C (carbon) (Fd3̄m), beryllium on a lattice site, charge +1, 3 unpaired electrons, no free-carrier scattering, 1e20 defects/cm³ | HSE06 (partly with r²SCAN force constants) + T-matrix and Boltzmann transport (remark: the same calculation in r2SCAN missed its lab check on dopants that give free carriers; leaves out scattering by the defect's spin or reorientation; from a small supercell, whose images affect the defect strongly) | mean phonon-defect scattering rate from the mass change alone (4 THz): 0.0025 ns⁻¹ | mean phonon-defect scattering rate from the mass change alone (6 THz): 0.013 ns⁻¹ | mean phonon-defect scattering rate from the mass change alone (8 THz): 0.042 ns⁻¹ | mean phonon-defect scattering rate from the mass change alone (12 THz): 0.24 ns⁻¹ | mean phonon-defect scattering rate from the mass change alone (16 THz): 1.1 ns⁻¹ | mean phonon-defect scattering rate from the mass change alone (24 THz): 5.4 ns⁻¹
gas-phase ion-pair formation e⁻ + ZrPh(OMe)3 → ZrPh(OMe)2⁺ (rearranged) + OCH3⁻ + e⁻ | r²SCAN-D4//ωB97X-D3(BJ) (remark: not checked against measurements) | thermochemical threshold energy at 0 K: 8.99 eV
the reaction N2H4* → NH2NH* + H* on Ir(211) precovered with 12.8 F per nm², 1.09 nm² cell | harmonic transition-state theory on optB88-vdW//rev-vdW-DF2 (remark: the same calculation in rev-vdW-DF2 missed its lab check on clean surfaces' barriers; the layer rearranges into a higher form than its reference, and a lower one may exist) | log10 of the forward rate constant in s⁻¹ (200 °C): -3.8 | log10 of the forward rate constant in s⁻¹ (300 °C): -0.8 | log10 of the forward rate constant in s⁻¹ (400 °C): 1.3
α-cristobalite SiO2(101) with 4.9 single silanols per nm², band of the Si-O stretch of O bonded to Ir and Si (mixed with the rock of CH2 bonded to two C; 2 modes per cell) at the reacting site after the step O-H* + Ir(EtCp)(cod) → O-Ir(cod)* + EtCpH (cod = 1,5-cyclooctadiene), 1.6 nm² cell | PBEsol (remark: not checked against measurements; another conformer than in r2SCAN+rVV10; the product may have lower forms; rough, from few k-points) | infrared intensity (per cell, summed over both in-plane directions): 170 km/mol
IrO₂ (iridium dioxide) (P4₂/mnm), K solute, rich limits set by the pure elements or spontaneous vacancies, ignoring other compounds | r²SCAN (remark: this method missed its lab check; this route is in doubt) | equilibrium activation energy of diffusion by Ir vacancies, from its most stable site (Ir-rich): 8.02 eV | equilibrium activation energy of diffusion by Ir vacancies, from its most stable site (O-rich): 5.16 eV
cubic indium(III) phosphide (F4̄3m), nitrogen-vacancy pair (N_P–V_In), charge -2, spin 1/2, about Cs symmetry, nucleus: In with 4 P at 2.55 to 2.58 Å, 2.56 Å from the atom with the most spin, mean of 2 alike | HSE06 (remark: the isotropic part lacks core polarization) | isotropic ¹¹⁵In hyperfine coupling a: -90.8 MHz | axial ¹¹⁵In hyperfine coupling b (A∥ = a + 2b): -2.46 MHz
Co substituting for Ti at the coincidence interface of C54 TiSi2(001) with Ta-terminated WC-type TaN(0001), one solute atom per 1.38 nm², matched at 7:19 surface cells, rotated by 4.2°, TaN strained by -1.2% and -1.8%, with a the shortest axis and c the longest | r²SCAN (remark: not checked against measurements; an idealized interface, with no sites tried inside the TaN; may depend strongly on the coverage; the host has moments that may be an artifact; the fracture surfaces are metastable; the conductor would break within itself first) | free-surface segregation energy from a substitutional site in bulk TiSi2 (negative if bound) (solute on the TiSi2 fracture surface): -2.08 eV
rhombohedral LaAlO3 (R-3c), Ce on Al's site | r²SCAN | unpaired electrons (charge +1): 0.0 | unpaired electrons (charge 0): 1 | local moment on the Ce atom (charge 0, in its PAW sphere): 0.84 μB
rutile titania (P4₂/mnm), chromium dopant on a titanium site, charge +1, spin 1/2, about C1 symmetry, nucleus: O with 1 Cr at 1.91 Å and 2 Ti at 1.96 to 1.99 Å, 1.91 Å from the atom with the most spin | HSE06 | net p spin on the atom (in its PAW sphere): -0.009 electrons
clean Al(111), gain peak (mostly the antisymmetric C-H stretch of CH3 bonded to N; the 5th highest in wavenumber of 5 such) in the infrared difference spectrum (after less before, reacting groups only, field normal to the surface, 20 cm-1 line width) of the step Hf(NMe2)4 → Hf(NMe2)3* + NMe2*, 1.1 nm² cell | r²SCAN+rVV10 (remark: such values missed their lab check in r2SCAN+rVV10; the product may have lower forms) | harmonic wavenumber: 2966 cm-1
Al₃Sc (scandium trialuminide) (Pm3̄m), freestanding (110) thin film (t = 1.3 nm), 9 atomic layers, both faces Al-terminated, with 4.2 Cl atoms/nm² adsorbed in an ordered layer on the top face, 300 K, current along [001] | r²SCAN (remark: not checked against measurements) | ballistic conductance per width: 9.10 G₀/nm | ballistic conductance per cross-sectional area: 0.542 ×10¹⁵ S/m² | ratio to the bulk's ballistic conductance per area: 0.934 | ratio to the bulk's conductivity (at the same constant relaxation time): 0.634 | ratio to the clean film's ballistic conductance (along the same crystal direction): 0.874
CHCNH₂* dissociating to CHCNH* + H* on Al/Cu-terminated θ-CuAl₂(101) | harmonic transition-state theory on RPBE//rev-vdW-DF2 (remark: the surface itself rearranges) | log10 of the forward rate constant in s⁻¹ (200 °C): -2.4 | log10 of the forward rate constant in s⁻¹ (300 °C): 0.1 | log10 of the forward rate constant in s⁻¹ (400 °C): 2.0 | log10 of the backward rate constant in s⁻¹ (300 °C, per site at unit coverages): 4.0 | log10 of the reaction probability per collision from the gas (300 °C): -2.5
C interstitial near the interface of SiO₂ on both c-plane faces of 4H-SiC (model no. 3), 0.9 Å into the amorphous SiO2 from interface 1, the Si face, (0001), of 4H-SiC against SiO2, bonded to 1 C + 1 H at charge +2, bonded to 1 C + 1 H + 1 Si at charge -2 | HSE06 (remark: one site in one model; one charge is only metastable; the defect moves or rebonds away from this site; this method missed its lab check) | vertical level above valence band of 4H-SiC (charge -2 to -1): 3.38 eV | relaxation energy after the vertical transition (charge -2 to -1): 0.44 eV | mass-weighted displacement ΔQ between the charge states (-1/-2): 1.4 amu^½ Å
gas-phase TS for protolytic formation of W(CH₃CH₂O)Br₄ from WBr₅ and CH₃CH₂OH with release of HBr, doublet path | ωB97X-D3(BJ) | W-Br distance (breaking bond): 2.76 Å | W-Br Mayer bond order (breaking bond): 0.50 | H-O distance (breaking bond): 1.39 Å | H-O Mayer bond order (breaking bond): 0.23 | W-O distance (forming bond): 1.94 Å | W-O Mayer bond order (forming bond): 0.88
baddeleyite-type hafnium dioxide, indium-niobium pair (In_Hf–Nb_Hf), charge -1, spin 1/2, about C1 symmetry, nucleus: Nb with 7 O at 1.94 to 2.27 Å, part of the defect and with the most spin | r²SCAN on HSE06 geometries | net spin on the atom (in its Voronoi cell): 0.748 electrons
sublimation Sr2(iPr-guan)4(s) → Sr2(iPr-guan)4(g), molecular crystal, space group P-1, 2 formula units per primitive cell | rev-vdW-DF2 (remark: this method missed its lab check on differences between like compounds; this functional's sublimation energies depend on the pseudopotentials) | static sublimation energy (no vibrations): 196.6 kJ/mol | sublimation enthalpy at 298 K (estimated as the static energy minus 2RT): 191.6 kJ/mol | energy to separate the crystal into unrelaxed molecules: 212.9 kJ/mol | energy change of a free molecule on relaxing from its shape in the crystal: -16.3 kJ/mol
InGaZnO₄ (amorphous, surface OH: 6.9 nm⁻²), band of the Si-H stretch of SiH2 bonded to two O (the higher in wavenumber of 2 such; one mode per cell) at the reacting site after the step O-H* + O-SiH2(NEt2)* → (O)2SiH2* + HNEt2 (earlier: SiH2(NEt2)2 binds at O-H and loses NEt2 as HNEt2), 1.2 nm² cell | PBEsol (remark: one small patch, and a learned potential made the glass; the product may have lower forms) | mean length of the stretching bonds: 1.498 Å
bare WC(0001), ending in W, ordered monolayer of the carboxylic acid C7H6O2 (R-COOH → RCOO* + ½ H2, R = phenyl), 3.9 molecules per nm², 2 per cell | rev-vdW-DF2 (remark: this kind of calculation missed its lab check; such tilts were far too large; a carboxylate has bent over, and binds through its carbon too; a ring has leant over, and binds through its carbons) | mean tilt of the tails from the surface normal: 40.5 degrees
bare β-Si3N4(0001), C atom (bonded to 2 H and C, and to Si of the surface) of intact adsorbed GaEt3, coverage 0.67 per nm² | HSE06 ΔSCF on r²SCAN+rVV10 geometries (remark: not checked against measurements; the surface is metastable, as it has a lower form; partly dissociated, with a bond stretched by over 18%; at best metastable, as a reacted form is lower) | core-level C 1s binding-energy shift (relative to C bonded to 2 H, C and Ga in gaseous GaEt3): 0.61 eV
ScAl7N8 (Cm), Ag on Al's site, an ordered alloy, on the 2a site with 4 N neighbours at a mean 1.91 Å | HSE06 (remark: a charge may not be stable; the carriers may be the host's own) | highest stable charge: 4 e
amorphous Ga-Zn mixed oxide with a molar Ga-to-Zn ratio of 5:1, Ga atom (bonded to 4 O; 3.25 Å from the defect) at interstitial H (charge -1; as a hydroxyl; nearest metals Ga at 2.3 Å, Ga at 2.4 Å, Ga at 2.4 Å, Zn at 2.7 Å and Ga at 3.1 Å) | r²SCAN (remark: such values missed their lab check; a learned potential made the glass; metals trap two of the electrons; includes a lasting rearrangement of the glass) | quadrupole coupling C_Q of ⁷¹Ga: 21.6 MHz | field-gradient asymmetry η: 0.30
the gas-phase dissociative ionization e⁻ + Mo(C2Me2)(CO)5 → Mo(C2Me2)(CO)4⁺ + CO + 2 e⁻, C2Me2: 2-butyne | PBE0-D3(BJ)//ωB97X-D3(BJ) (remark: not checked against measurements) | thermochemical threshold energy at 0 K: 8.31 eV
BiSbTe₃ (P2/m), iodine dopant on a tellurium site, an ordered alloy, on the 2n site with 1 Sb + 2 Bi neighbours at a mean 3.04 Å | r²SCAN+rVV10 with HSE06 band edges (remark: a further charge may be stable; this method missed its lab check) | highest stable charge: 1 e | lowest stable charge: 0.00 e
amorphous In-Ga mixed oxide with a molar In-to-Ga ratio of 2:1, O atom (bonded to 3 In and 1 Ga; 3.24 Å from the defect) at an O vacancy (charge +2; the missing O was bonded to 2 In and 1 Ga; nearest metals Ga at 2.0 Å, In at 2.3 Å, In at 2.5 Å, Ga at 2.7 Å and In at 3.0 Å) | r²SCAN (remark: such values missed their lab check; a learned potential made the glass) | quadrupole coupling C_Q of ¹⁷O: 1.64 MHz | field-gradient asymmetry η: 0.78